Relaxed structures from a DFT study of a C dangling bond (backed by three Si) near the interface of SiO2 on the polar faces of 4H-SiC (model 3)

They can include metastable forms and reference structures, such as a clean host or a free molecule. Learned potentials proposed many of the starting structures, and made any amorphous part.

A reaction's end (C91H9O62Si119, net moment 1 μB), relaxed in r2SCAN:
281
Lattice="11.0972 0 0 -0.4268 11.089 0 -0.2774 0.1456 26.3739" pbc="T T T"
C 4.119 4.499 0.601
C 3.266 7.487 0.582
C 0.03 0.054 0.744
C 8.025 0.791 0.667
C 5.023 1.528 0.692
C 1.951 2.185 0.743
C 10.123 3.015 0.722
C 7.13 3.768 0.672
C 1.148 5.223 0.737
C 5.501 9.649 0.672
C 9.291 5.97 0.786
C 6.306 6.711 0.755
C 0.326 8.175 0.784
C 8.502 8.986 0.815
C 2.408 10.412 0.835
Si 3.709 2.754 1.227
Si 9.765 1.266 1.269
Si 6.731 2.03 1.303
Si 0.72 3.5 1.328
Si 8.843 4.245 1.316
Si 5.844 4.984 1.3
Si 2.859 5.742 1.259
Si 8.022 7.207 1.337
Si 5.005 7.943 1.294
Si 4.181 10.887 1.276
Si -0.111 6.458 1.361
Si 2.022 8.66 1.367
Si 10.222 9.448 1.4
Si 7.166 10.187 1.365
Si 1.618 0.546 1.613
C 9.724 1.277 3.195
C 6.721 2.023 3.193
C 3.716 2.762 3.158
C 0.741 3.499 3.223
C 8.849 4.238 3.21
C 5.854 4.981 3.19
C 2.879 5.731 3.172
C -0.103 6.46 3.245
C 8.011 7.218 3.224
C 5.003 7.942 3.192
C 7.159 10.165 3.236
C 4.163 10.889 3.193
C 2.033 8.667 3.255
C 10.171 9.426 3.278
C 1.608 0.544 3.404
Si 6.295 0.299 3.844
Si 8.434 2.51 3.832
Si 5.431 3.257 3.814
Si 2.453 4.002 3.822
Si 7.571 5.476 3.833
Si 4.578 6.216 3.826
Si 6.718 8.433 3.844
Si 3.338 1.049 3.88
Si 0.306 1.794 3.901
Si 10.56 4.737 3.855
Si 1.605 6.944 3.866
Si 9.72 7.697 3.874
Si 3.737 9.17 3.856
Si 0.762 9.887 3.94
Si 8.874 10.653 3.868
C 6.297 0.294 5.738
C 8.433 2.512 5.732
C 5.438 3.256 5.716
C 2.458 4 5.728
C 7.574 5.475 5.73
C 4.583 6.216 5.725
C 6.717 8.427 5.739
C 3.325 1.045 5.768
C 0.316 1.787 5.782
C 10.568 4.739 5.751
C 1.607 6.95 5.76
C 9.716 7.695 5.766
C 3.736 9.173 5.753
C 0.757 9.901 5.814
C 8.865 10.647 5.761
Si 6.72 2.022 6.348
Si 5.862 4.984 6.347
Si 1.607 0.553 6.403
Si 9.709 1.284 6.382
Si 3.738 2.773 6.367
Si 0.754 3.514 6.383
Si 8.86 4.243 6.355
Si 2.884 5.72 6.373
Si -0.099 6.464 6.387
Si 8.004 7.2 6.367
Si 5.01 7.936 6.369
Si 2.037 8.669 6.408
Si 10.139 9.415 6.411
Si 7.152 10.148 6.369
Si 4.168 10.894 6.381
C 6.718 2.018 8.232
C 8.869 4.247 8.238
C 5.86 4.984 8.235
C 1.602 0.553 8.297
C 9.713 1.279 8.259
C 3.731 2.771 8.25
C 0.759 3.512 8.273
C 2.88 5.723 8.265
C -0.093 6.474 8.279
C 8.011 7.202 8.252
C 5.007 7.932 8.259
C 2.033 8.674 8.298
C 10.142 9.418 8.302
C 7.154 10.139 8.258
C 4.16 10.89 8.264
Si 7.153 3.752 8.837
Si 10.986 0.056 8.932
Si 8.005 0.781 8.865
Si 5.001 1.535 8.873
Si 2.038 2.282 8.92
Si 10.144 3.002 8.877
Si 4.15 4.488 8.889
Si 1.178 5.238 8.914
Si 9.296 5.978 8.883
Si 6.305 6.711 8.87
Si 3.304 7.437 8.923
Si 0.326 8.195 8.947
Si 8.44 8.914 8.922
Si 5.442 9.656 8.886
Si 2.455 10.401 8.918
C 7.999 0.769 10.738
C 7.158 3.754 10.702
C 6.314 6.714 10.749
C 10.98 0.064 10.845
C 4.991 1.534 10.758
C 2.041 2.288 10.83
C 10.145 2.992 10.757
C 4.143 4.489 10.783
C 1.173 5.241 10.815
C 9.314 5.982 10.769
C 3.296 7.432 10.834
C 8.452 8.904 10.837
C 5.439 9.649 10.772
C 2.452 10.406 10.814
C 0.333 8.209 10.868
Si 6.718 2.021 11.289
Si 8.876 4.246 11.316
Si 5.871 4.984 11.312
Si 1.603 0.559 11.445
Si 9.663 1.292 11.431
Si 0.736 3.515 11.417
Si 8.02 7.158 11.441
Si 5.02 7.918 11.396
Si 7.151 10.138 11.393
Si 4.168 10.891 11.396
Si 3.757 2.779 11.471
Si 2.869 5.701 11.478
Si -0.09 6.478 11.467
Si 2.046 8.697 11.496
Si 10.146 9.437 11.52
C 6.713 2.001 13.1
C 8.903 4.257 13.139
C 5.854 4.989 13.129
C 1.604 0.592 13.329
C 0.706 3.521 13.298
C 5.026 7.885 13.27
C 7.137 10.113 13.268
C 4.188 10.886 13.28
C 9.611 1.302 13.358
C 2.864 5.679 13.438
C -0.065 6.49 13.388
C 8.025 7.114 13.37
C 2.079 8.725 13.432
C 3.79 2.785 13.453
C 10.153 9.463 13.486
Si 6.321 0.337 13.779
Si 0.237 1.798 13.85
Si 3.359 1.028 13.924
Si 8.281 2.657 13.867
Si 5.645 3.304 13.897
Si 10.511 4.762 13.893
Si 7.534 5.269 13.889
Si 4.631 6.143 13.868
Si 6.737 8.356 13.852
Si 2.386 3.917 14.048
Si 1.649 6.998 14.035
Si 9.713 7.686 14.024
Si 3.852 9.164 13.97
Si 8.775 10.664 14.006
Si 0.806 9.996 14.076
C 7.161 3.732 15.117
O 6.442 0.557 15.397
O 3.424 0.851 15.548
O 0.09 1.867 15.463
O 10.209 4.829 15.525
O 4.852 5.943 15.481
H 9.701 7.652 15.507
O 6.699 8.257 15.479
O 4.22 9.147 15.604
O 8.454 10.679 15.642
O 2.048 3.639 15.683
O 1.774 7.193 15.671
O 1.019 10.245 15.723
H 7.167 3.725 16.202
Si 1.014 2.648 16.53
Si 5.542 8.748 16.503
Si 7.105 11.104 16.461
Si 2.405 0.169 16.603
Si 10.514 4.883 17.111
Si 4.71 6.045 17.078
Si 1.868 6.753 17.224
O 1.706 1.447 17.347
O 6.293 9.954 17.29
O 7.91 1.203 17.47
O 0.003 3.43 17.523
O 0.591 5.875 17.508
O 3.175 5.862 17.493
O 5.204 7.533 17.516
O 5.515 4.86 17.801
O 2.739 10.536 17.818
O 9.326 5.493 18.035
O 1.84 7.869 18.393
Si 7.611 1.669 18.966
O 7.048 3.182 19.015
Si 5.734 4.104 19.211
O 10.532 7.646 19.431
Si 2.602 10.53 19.431
Si 9.644 6.271 19.453
O 4.478 3.176 19.64
O 6.54 0.683 19.697
Si 0.938 8.215 19.706
O 9.008 1.611 19.785
O 1.18 9.825 19.845
O 3.854 9.615 19.925
O 8.199 6.682 20.027
O 3.084 0.936 20.069
O 5.994 5.225 20.343
O 10.439 5.173 20.361
O 5.908 7.881 20.504
Si 3.86 2.178 20.771
Si 6.788 6.558 20.792
Si 4.804 8.936 21.044
O 1.426 7.587 21.129
Si 6.294 0.604 21.311
Si 9.067 1.694 21.392
O 5.04 1.546 21.686
O 2.926 3.035 21.766
O 9.434 3.189 21.837
Si 10.371 4.499 21.827
O 5.601 10.162 21.763
O 10.134 0.656 22.008
O 7.617 1.244 21.99
O 2.839 5.681 22.098
O 3.854 8.119 22.055
Si 2.509 7.259 22.288
O 7.11 6.389 22.375
O 0.71 4.156 22.453
Si 2.312 4.247 22.633
H -0.359 8.374 22.669
O 9.651 5.569 22.78
O 8.681 9.664 23.257
Si 8.261 6.002 23.432
Si 9.489 11.06 23.448
O 2.029 7.588 23.84
O -0.14 11.002 24.119
O 2.711 4.185 24.218
O 8.662 7.289 24.306
Si 8.036 8.745 24.423
O 9.035 0.853 24.47
O 7.78 4.91 24.496
O 6.432 8.606 24.531
O 5.285 4.146 24.603
O 7.129 2.43 24.662
O 3.948 9.123 24.685
O 5.967 11.099 24.66
O 4.082 6.412 24.759
Si 3.166 7.736 25.045
Si 3.921 4.829 25.11
Si 7.592 0.996 25.189
Si 6.76 3.883 25.193
Si 5.376 9.678 25.192
Si 0.814 0.389 25.561
O 1.355 1.964 25.696
O 8.527 9.445 25.788
O 1.739 10.547 25.784
H 4.753 1.656 25.967
H 9.878 3.183 25.998
H 0.817 5.363 26.012
H 6.047 6.855 26.034
H 9.049 6.13 26.071
H 0.046 8.333 26.06

A reaction's end (C91H9O62Si119, net moment 1 μB), relaxed in r2SCAN:
281
Lattice="11.0972 0 0 -0.4268 11.089 0 -0.2774 0.1456 26.3739" pbc="T T T"
C 4.12 4.499 0.598
C 3.27 7.486 0.573
C 0.032 0.059 0.735
C 8.026 0.79 0.665
C 5.025 1.531 0.691
C 1.956 2.187 0.747
C 10.125 3.015 0.72
C 7.132 3.768 0.667
C 1.151 5.22 0.731
C 5.501 9.65 0.668
C 9.29 5.969 0.78
C 6.31 6.713 0.751
C 8.5 8.986 0.815
C 2.412 10.416 0.831
C 0.33 8.177 0.955
Si 3.712 2.756 1.229
Si 9.765 1.267 1.266
Si 6.733 2.031 1.301
Si 0.722 3.499 1.328
Si 8.844 4.244 1.312
Si 5.847 4.985 1.296
Si 2.861 5.742 1.255
Si 8.026 7.207 1.337
Si 5.009 7.944 1.29
Si 4.185 10.89 1.274
Si -0.113 6.444 1.356
Si 2.042 8.666 1.367
Si 10.211 9.464 1.404
Si 7.165 10.187 1.363
Si 1.62 0.546 1.611
C 9.724 1.279 3.193
C 6.723 2.025 3.192
C 3.718 2.764 3.159
C 0.742 3.499 3.222
C 8.85 4.239 3.208
C 5.855 4.983 3.187
C 2.88 5.733 3.169
C 8.013 7.219 3.223
C 5.006 7.944 3.189
C 7.159 10.166 3.236
C 4.165 10.892 3.192
C -0.103 6.455 3.252
C 2.044 8.671 3.264
C 10.166 9.435 3.289
C 1.609 0.545 3.402
Si 6.296 0.302 3.843
Si 8.434 2.512 3.83
Si 5.433 3.259 3.813
Si 2.454 4.003 3.821
Si 7.573 5.477 3.831
Si 4.579 6.218 3.824
Si 6.72 8.434 3.842
Si 3.34 1.05 3.879
Si 0.307 1.794 3.9
Si 10.56 4.733 3.858
Si 1.607 6.946 3.864
Si 9.722 7.698 3.873
Si 3.745 9.173 3.859
Si 0.764 9.889 3.94
Si 8.87 10.659 3.873
C 6.297 0.296 5.737
C 8.433 2.514 5.731
C 5.439 3.258 5.714
C 2.459 4.002 5.727
C 7.575 5.477 5.729
C 4.584 6.218 5.723
C 6.719 8.429 5.738
C 3.326 1.046 5.766
C 0.317 1.788 5.781
C 10.569 4.739 5.752
C 1.609 6.952 5.759
C 9.717 7.696 5.766
C 3.74 9.175 5.755
C 0.758 9.902 5.814
C 8.864 10.651 5.764
Si 6.721 2.024 6.347
Si 5.863 4.985 6.345
Si 1.608 0.554 6.402
Si 9.71 1.287 6.382
Si 3.739 2.775 6.365
Si 0.755 3.514 6.383
Si 8.86 4.244 6.355
Si 2.885 5.722 6.372
Si -0.098 6.465 6.386
Si 8.005 7.201 6.365
Si 5.012 7.937 6.369
Si 2.039 8.671 6.407
Si 10.14 9.417 6.41
Si 7.152 10.15 6.369
Si 4.169 10.896 6.382
C 6.719 2.02 8.231
C 3.732 2.773 8.248
C 8.869 4.249 8.237
C 5.861 4.986 8.233
C 1.603 0.555 8.296
C 9.714 1.281 8.258
C 0.76 3.514 8.272
C 2.881 5.725 8.264
C -0.093 6.476 8.277
C 8.011 7.203 8.25
C 5.008 7.933 8.259
C 2.033 8.675 8.297
C 10.142 9.42 8.301
C 7.154 10.141 8.257
C 4.16 10.893 8.264
Si 7.153 3.754 8.836
Si 10.987 0.058 8.931
Si 8.006 0.783 8.864
Si 5.002 1.537 8.872
Si 2.039 2.284 8.919
Si 10.144 3.004 8.876
Si 4.151 4.49 8.887
Si 1.178 5.24 8.912
Si 9.297 5.98 8.882
Si 6.306 6.713 8.869
Si 3.305 7.439 8.922
Si 0.327 8.197 8.945
Si 8.441 8.916 8.921
Si 5.442 9.658 8.886
Si 2.455 10.403 8.917
C 7.999 0.771 10.737
C 7.158 3.755 10.7
C 6.314 6.716 10.748
C 10.98 0.066 10.843
C 4.991 1.536 10.757
C 2.042 2.29 10.828
C 10.145 2.994 10.756
C 4.143 4.49 10.781
C 1.172 5.243 10.813
C 9.314 5.984 10.768
C 3.296 7.434 10.832
C 8.451 8.906 10.836
C 5.439 9.651 10.771
C 2.452 10.408 10.812
C 0.333 8.211 10.867
Si 6.718 2.023 11.288
Si 8.876 4.248 11.314
Si 5.871 4.986 11.31
Si 1.603 0.561 11.443
Si 9.663 1.294 11.43
Si 0.736 3.517 11.415
Si 8.02 7.16 11.44
Si 5.02 7.921 11.394
Si 7.151 10.139 11.392
Si 4.168 10.893 11.394
Si 3.758 2.781 11.47
Si 2.869 5.703 11.476
Si -0.09 6.48 11.466
Si 2.046 8.699 11.494
Si 10.146 9.439 11.518
C 6.713 2.002 13.098
C 8.902 4.259 13.136
C 5.854 4.991 13.127
C 1.604 0.594 13.326
C 0.706 3.523 13.296
C 5.025 7.887 13.268
C 7.137 10.115 13.267
C 4.188 10.888 13.278
C 9.61 1.304 13.357
C 2.862 5.681 13.436
C -0.066 6.492 13.386
C 8.025 7.115 13.368
C 2.078 8.727 13.43
C 3.789 2.787 13.451
C 10.152 9.465 13.483
Si 6.32 0.339 13.778
Si 0.237 1.8 13.847
Si 3.358 1.03 13.921
Si 8.281 2.659 13.865
Si 5.645 3.306 13.896
Si 10.51 4.764 13.89
Si 7.534 5.271 13.887
Si 4.629 6.145 13.864
Si 6.737 8.357 13.85
Si 2.386 3.92 14.046
Si 1.648 7 14.035
Si 9.713 7.688 14.022
Si 3.852 9.166 13.968
Si 8.775 10.666 14.004
Si 0.804 9.998 14.072
C 7.161 3.735 15.115
O 6.441 0.558 15.396
O 3.422 0.851 15.545
O 0.09 1.869 15.461
O 10.207 4.828 15.521
O 4.849 5.948 15.475
H 9.7 7.654 15.505
O 6.699 8.257 15.477
O 4.22 9.148 15.602
O 8.453 10.681 15.64
O 2.048 3.642 15.681
O 1.773 7.199 15.671
O 1.013 10.247 15.719
H 7.167 3.728 16.2
Si 1.014 2.65 16.528
Si 5.542 8.748 16.501
Si 7.104 11.105 16.46
Si 2.4 0.171 16.599
Si 10.511 4.884 17.106
Si 4.705 6.045 17.071
Si 1.864 6.755 17.224
O 1.705 1.449 17.344
O 6.293 9.954 17.288
O 7.91 1.205 17.468
O 0.003 3.432 17.52
O 0.584 5.879 17.502
O 3.171 5.862 17.488
O 5.202 7.532 17.512
O 5.505 4.851 17.784
O 2.73 10.531 17.811
O 9.321 5.492 18.027
O 1.839 7.86 18.404
Si 7.607 1.676 18.962
O 7.036 3.185 19.008
Si 5.719 4.103 19.198
Si 9.641 6.264 19.447
O 10.526 7.642 19.431
Si 2.597 10.528 19.425
O 4.464 3.175 19.632
O 6.538 0.687 19.691
Si 0.931 8.21 19.713
O 9.002 1.63 19.784
O 1.177 9.821 19.844
O 3.858 9.622 19.911
O 8.196 6.669 20.024
O 3.074 0.934 20.06
O 5.971 5.234 20.321
O 10.438 5.162 20.348
O 5.92 7.892 20.486
Si 3.848 2.176 20.763
Si 6.779 6.556 20.778
Si 4.811 8.941 21.027
O 1.402 7.595 21.147
Si 6.288 0.611 21.304
Si 9.06 1.701 21.392
O 5.03 1.546 21.677
O 2.909 3.027 21.759
O 9.44 3.19 21.849
Si 10.367 4.508 21.823
O 5.602 10.167 21.755
O 10.118 0.646 21.991
O 7.606 1.259 21.985
O 3.861 8.112 22.026
O 2.852 5.672 22.061
Si 2.522 7.248 22.265
O 7.084 6.37 22.361
O 0.706 4.18 22.456
Si 2.312 4.252 22.62
O 9.636 5.592 22.753
O 8.75 9.626 23.257
Si 8.238 5.989 23.416
Si 9.501 11.055 23.438
O 2.065 7.56 23.82
O -0.122 11.061 24.095
O 2.715 4.2 24.205
O 8.604 7.261 24.317
H -0.028 8.294 24.397
Si 8.046 8.741 24.418
O 9.021 0.821 24.458
O 7.786 4.879 24.471
O 6.437 8.636 24.507
O 5.284 4.13 24.601
O 7.138 2.423 24.661
O 3.949 9.121 24.678
O 5.942 11.115 24.662
O 4.109 6.409 24.764
Si 3.18 7.726 25.035
Si 3.927 4.826 25.105
H -0.224 8.376 25.11
Si 7.587 0.987 25.186
Si 6.762 3.872 25.188
Si 5.373 9.684 25.184
Si 0.822 0.397 25.553
O 1.366 1.97 25.701
O 8.527 9.438 25.788
O 1.741 10.547 25.78
H 4.754 1.659 25.966
H 9.881 3.185 25.995
H 0.819 5.358 26.006
H 6.054 6.858 26.03
H 9.045 6.13 26.064

A reaction's end (C91H9O62Si119, net moment 1 μB), relaxed in r2SCAN:
281
Lattice="11.0972 0 0 -0.4268 11.089 0 -0.2774 0.1456 26.3739" pbc="T T T"
C 4.123 4.498 0.596
C 3.273 7.487 0.58
C 0.037 0.053 0.738
C 8.032 0.79 0.661
C 5.029 1.527 0.689
C 1.959 2.185 0.744
C 10.13 3.014 0.719
C 7.135 3.767 0.665
C 6.312 6.711 0.749
C 5.509 9.648 0.667
C 1.157 5.219 0.751
C 9.299 5.969 0.781
C 0.333 8.173 0.783
C 8.51 8.984 0.81
C 2.415 10.411 0.832
Si 3.715 2.754 1.226
Si 9.772 1.265 1.264
Si 6.737 2.029 1.298
Si 0.726 3.497 1.331
Si 8.849 4.244 1.31
Si 5.85 4.983 1.294
Si 2.867 5.741 1.26
Si 8.03 7.205 1.333
Si 5.012 7.943 1.29
Si 4.189 10.886 1.273
Si -0.104 6.456 1.361
Si 2.029 8.659 1.365
Si 10.229 9.447 1.397
Si 7.175 10.186 1.359
Si 1.624 0.544 1.611
C 9.729 1.276 3.191
C 6.727 2.022 3.189
C 3.722 2.761 3.156
C 0.746 3.497 3.224
C 8.855 4.237 3.206
C 5.859 4.981 3.185
C 2.886 5.731 3.172
C -0.098 6.46 3.245
C 8.016 7.217 3.22
C 5.01 7.942 3.189
C 7.166 10.163 3.231
C 4.169 10.889 3.189
C 2.039 8.666 3.253
C 10.177 9.426 3.275
C 1.614 0.543 3.401
Si 6.301 0.298 3.839
Si 8.439 2.509 3.828
Si 5.437 3.256 3.811
Si 2.459 4.001 3.82
Si 7.577 5.475 3.828
Si 4.584 6.216 3.824
Si 6.723 8.432 3.84
Si 3.344 1.048 3.877
Si 0.311 1.792 3.899
Si 10.565 4.736 3.853
Si 1.61 6.944 3.864
Si 9.726 7.696 3.872
Si 3.743 9.169 3.853
Si 0.767 9.886 3.937
Si 8.879 10.653 3.864
C 6.301 0.294 5.734
C 8.437 2.511 5.728
C 5.443 3.256 5.712
C 2.463 4 5.726
C 10.572 4.739 5.748
C 7.578 5.475 5.726
C 4.588 6.216 5.723
C 6.722 8.427 5.735
C 3.74 9.173 5.75
C 3.33 1.045 5.765
C 0.321 1.787 5.78
C 1.612 6.95 5.758
C 9.72 7.695 5.764
C 0.761 9.9 5.811
C 8.869 10.647 5.758
Si 6.724 2.022 6.345
Si 5.866 4.983 6.344
Si 1.611 0.552 6.4
Si 9.713 1.284 6.379
Si 3.742 2.773 6.364
Si 0.758 3.513 6.38
Si 8.864 4.243 6.352
Si 2.888 5.72 6.37
Si -0.095 6.464 6.384
Si 8.008 7.2 6.363
Si 5.015 7.936 6.366
Si 2.042 8.669 6.405
Si 10.144 9.415 6.408
Si 7.157 10.148 6.365
Si 4.172 10.893 6.378
C 6.721 2.018 8.228
C 3.734 2.772 8.247
C 8.871 4.247 8.235
C 5.863 4.984 8.232
C 8.014 7.202 8.248
C 1.606 0.553 8.294
C 9.716 1.279 8.256
C 0.762 3.513 8.271
C 2.884 5.723 8.263
C -0.09 6.474 8.276
C 5.011 7.932 8.256
C 2.036 8.674 8.296
C 10.145 9.419 8.299
C 7.157 10.139 8.254
C 4.163 10.891 8.261
Si 7.156 3.752 8.834
Si 10.989 0.057 8.929
Si 8.008 0.781 8.861
Si 5.004 1.536 8.87
Si 2.041 2.282 8.917
Si 10.146 3.003 8.873
Si 4.153 4.488 8.886
Si 1.181 5.238 8.911
Si 9.299 5.978 8.88
Si 6.308 6.711 8.867
Si 3.307 7.438 8.921
Si 0.329 8.195 8.944
Si 8.443 8.915 8.919
Si 5.445 9.656 8.883
Si 2.458 10.401 8.915
C 8.001 0.769 10.734
C 7.16 3.754 10.698
C 6.316 6.715 10.746
C 10.982 0.065 10.841
C 4.993 1.535 10.755
C 2.043 2.289 10.826
C 10.147 2.993 10.754
C 4.144 4.489 10.781
C 1.175 5.242 10.812
C 9.316 5.983 10.766
C 3.297 7.433 10.832
C 8.453 8.905 10.834
C 5.441 9.65 10.769
C 2.453 10.406 10.811
C 0.335 8.21 10.866
Si 6.72 2.022 11.285
Si 8.878 4.246 11.312
Si 5.873 4.985 11.309
Si 1.605 0.56 11.441
Si 9.665 1.293 11.428
Si 0.738 3.516 11.413
Si 8.022 7.159 11.438
Si 5.022 7.919 11.393
Si 7.153 10.138 11.389
Si 4.169 10.891 11.392
Si 3.759 2.78 11.468
Si 2.87 5.703 11.476
Si -0.088 6.479 11.465
Si 2.048 8.698 11.494
Si 10.147 9.438 11.517
C 6.714 2.001 13.096
C 8.903 4.258 13.134
C 5.855 4.991 13.126
C 1.605 0.593 13.325
C 0.707 3.522 13.294
C 5.026 7.886 13.268
C 7.138 10.114 13.265
C 4.188 10.887 13.276
C 9.611 1.303 13.354
C 2.863 5.681 13.437
C -0.064 6.491 13.386
C 8.026 7.115 13.367
C 2.079 8.726 13.431
C 3.79 2.786 13.45
C 10.152 9.465 13.483
Si 6.32 0.337 13.774
Si 0.237 1.799 13.845
Si 6.738 8.357 13.849
Si 3.359 1.029 13.92
Si 8.282 2.658 13.863
Si 5.646 3.305 13.894
Si 10.511 4.764 13.888
Si 7.535 5.27 13.886
Si 4.631 6.144 13.866
Si 2.386 3.92 14.045
Si 1.649 7 14.037
Si 9.714 7.687 14.021
Si 3.852 9.166 13.967
Si 8.775 10.666 14.003
Si 0.805 9.998 14.072
C 7.163 3.733 15.113
O 6.436 0.555 15.392
O 3.421 0.852 15.544
O 0.089 1.87 15.459
O 10.207 4.83 15.519
O 4.849 5.944 15.478
H 9.701 7.654 15.504
O 6.7 8.257 15.476
O 4.22 9.147 15.601
O 8.451 10.685 15.639
O 2.046 3.643 15.68
O 1.772 7.199 15.676
O 1.013 10.248 15.719
H 7.169 3.727 16.199
Si 1.01 2.652 16.526
Si 5.543 8.748 16.5
Si 7.1 11.106 16.456
Si 2.398 0.174 16.598
Si 10.507 4.886 17.105
Si 4.705 6.046 17.075
Si 1.861 6.756 17.23
O 1.702 1.452 17.343
O 6.293 9.954 17.286
O 7.895 1.21 17.463
O -0.003 3.433 17.518
O 0.583 5.877 17.505
O 3.171 5.867 17.494
O 5.203 7.533 17.512
O 5.51 4.858 17.795
O 2.728 10.537 17.813
O 9.313 5.498 18.02
O 1.83 7.858 18.414
Si 7.597 1.668 18.962
O 7.04 3.184 19.021
Si 5.723 4.104 19.207
Si 9.63 6.267 19.443
O 10.51 7.648 19.427
Si 2.584 10.535 19.426
O 4.466 3.174 19.63
O 6.522 0.685 19.69
Si 0.913 8.222 19.714
O 8.995 1.595 19.776
O 1.158 9.833 19.832
O 3.836 9.62 19.918
O 8.185 6.666 20.027
O 3.067 0.94 20.066
O 5.972 5.227 20.339
O 10.437 5.161 20.332
O 5.893 7.886 20.49
Si 3.845 2.183 20.765
Si 6.768 6.56 20.785
Si 4.786 8.938 21.034
O 1.368 7.626 21.162
Si 6.277 0.605 21.305
Si 9.056 1.682 21.383
O 5.027 1.551 21.68
O 2.911 3.05 21.753
O 9.421 3.18 21.818
Si 10.353 4.492 21.8
O 5.582 10.163 21.757
O 10.131 0.652 21.997
O 7.607 1.234 21.983
O 3.832 8.118 22.038
O 2.795 5.698 22.091
Si 2.479 7.277 22.289
O 0.685 4.154 22.449
O 7.074 6.4 22.373
Si 2.29 4.256 22.626
O 9.606 5.572 22.719
O 8.742 9.636 23.25
Si 8.236 6.001 23.413
Si 9.505 11.055 23.439
O 2.027 7.616 23.846
O -0.123 11.018 24.108
O 2.704 4.189 24.207
O 8.661 7.274 24.294
Si 8.06 8.74 24.415
O 9.034 0.833 24.458
O 7.771 4.907 24.48
H 0.077 6.179 24.528
O 6.454 8.62 24.519
O 5.279 4.136 24.6
O 7.142 2.431 24.655
O 4.076 6.408 24.75
O 3.964 9.117 24.679
O 5.964 11.106 24.657
Si 3.172 7.738 25.044
Si 3.916 4.825 25.103
Si 7.596 0.994 25.182
Si 6.759 3.879 25.186
Si 5.388 9.678 25.186
Si 0.824 0.392 25.556
O 1.364 1.966 25.696
O 8.549 9.433 25.784
O 1.748 10.547 25.78
H 4.757 1.655 25.963
H 9.889 3.184 25.994
H 0.819 5.364 26.022
H 6.053 6.855 26.028
H 9.061 6.129 26.066
H 0.055 8.327 26.059
